Simulation summary

MoGe2 (space group Pnma), Ge and Mo on each other's sites, charge: 0 | r2SCAN meta-GGA | energy to exchange two nearby atoms: 4.05 eV
Ti5Sn3 (space group P63/mcm, #193), (Sn_Ti + Ti_Sn) defect complex, charge: 0 | r2SCAN meta-GGA (remark: ends as another defect, in which an exchanged atom lies far from the site that it was given) | energy to exchange two nearby atoms: 2.22 eV
SrRh2As2 (space group I4/mmm), As and Rh on each other's sites, charge: 0 | r2SCAN meta-GGA | energy to exchange two nearby atoms: 1.44 eV
eta-Nb3Fe3N, (Fe_Nb + Nb_Fe) defect complex, charge: 0 | r2SCAN meta-GGA | energy to exchange two nearby atoms: 1.69 eV